Ru5Ni5IrCo (space group Imm2) | GGA-PBEsol | mean atomic volume: 12 A^3/atom
ordered Sc2Te2.5Se0.5 (space group C2) | HSE | mean atomic volume: 29 A^3/atom
Al2InAsSb2 (space group Imm2) | r²SCAN | mean atomic volume: 29 A^3/atom
ordered K1.75Li0.25O (space group P-43m) | MACE-MPA-0 (machine-learned potential) | mean atomic volume: 21 A^3/atom
AlLa3S6 (space group R3) | r²SCAN | mean atomic volume: 26 A^3/atom
Ga5N3SeS2 (space group Pmm2) | GGA-PBEsol | mean atomic volume: 15 A^3/atom
Pd2Co3Fe (space group P-3m1) | EAM (force field) | mean atomic volume: 13 A^3/atom
BiSc6Sb2Se3 (space group C2/m) | r²SCAN | mean atomic volume: 23 A^3/atom
Ti4Mg3CaO12 (space group Pm) | MACE-MPA-0 (machine-learned potential) | mean atomic volume: 11 A^3/atom
HgCu2SiS4 (space group I-42m) | GGA-PBEsol | mean atomic volume: 19 A^3/atom
Rh2LaP2 (space group P4/nmm) | r²SCAN | mean atomic volume: 17 A^3/atom
AlSiCN (space group P3m1) | PET-OMat-S (machine-learned potential) | mean atomic volume: 11 A^3/atom